Q: What does PET-OMat-S (machine-learned potential) give for GeSi2O6 (space group C2, no. 5)?
A: The volume is 13.6 Å³ per atom.